DFT-PBEsol predicts that tetragonal Nb3Ru4Al (space group I4/mmm, no. 139) has a C33 of 327.6 GPa, a C44 of 112.6 GPa, a Poisson's ratio (Voigt–Reuss–Hill average) of 0.333, a longitudinal wave velocity of the polycrystalline aggregate of 6.165 km/s, a transverse elastic wave velocity in the polycrystal of 3.083 km/s and an elastic Debye temperature θ_D of 418.6 K. DFT-PBEsol gives orthorhombic TiGaSi (space group Cmcm, no. 63) a density of states N(E) averaged over approximately E_F ± 0.2 eV of 0.514 states/eV per atom, a G_VRH of 91.40 GPa, a VRH Young's modulus of 221.7 GPa, a Poisson's ratio (Voigt–Reuss–Hill average) of 0.213, a longitudinal wave velocity of the polycrystalline aggregate of 6.754 km/s and a transverse elastic wave velocity in the polycrystal of 4.079 km/s. r²SCAN+rVV10 predicts that orthorhombic iron metagermanate (space group Pmma, no. 51) has a mean distance to the closest neighbouring atom of 1.813 angstrom, a b-axis length of 3.038 angstrom and a mean distance d_avg of the 4 nearest atoms from the Fe site of 2.007 angstrom. DFT-r2SCAN gives orthorhombic WRh (space group Pmma, no. 51) a resistivity ρ at 300 K of 13 μΩ-cm. DFT-HSE06 predicts that CdZn3Se2Te2 (space group R3m) has a volume per atom of 27 A^3/atom. DFT-HSE06 predicts that tetragonal YTi2N3 (space group I4/mmm, no. 139) (under 1.5 GPa) (remark: without LO-TO splitting) has a highest optical phonon frequency at Γ of 615 cm^-1. DFT (LDA) gives LaNiGe (space group P-6m2) (remark: doubtful: it includes the strain energy of another functional's geometry) a ΔE_f of -0.7 eV per atom. r²SCAN-L predicts that cubic Ta3Hg (space group Pm-3n, no. 223) has a density of states N(E) averaged over approximately E_F ± 0.2 eV of 1.596 states/eV per atom. DFT-HSE06 predicts that Ba3Sr4O7 (space group Immm) (remark: doubtful: it includes the strain energy of another functional's geometry) has a ΔE_f of -2.6 eV per atom. DFT-HSE06 predicts that β-molybdenum digermanide (space group I4/mmm, no. 139) (-0.8% strain applied along the [001] axis) has a theoretical VBM–CBM gap of 0.0 eV. Measurements on unstrained MoGe2 (phase not stated) find a band gap of 0 eV (metallic, no gap). DFT-HSE06 predicts that monoclinic LaAuSe2 (space group C2/m, no. 12) (-3% isotropic strain within the (001) plane) has a theoretical min. direct gap of 1.894 eV. HISS gives YCo2SiAs (space group I4mm) a volume per atom of 15 A^3/atom.